Al$_2$InScN$_4$ in P2/m
functional: PBEsol
formation energy: -1.07 eV/atom

Sn4Ge3PbSi2 in R3m
functional: rev-vdW-DF2
formation energy: 0.19 eV/atom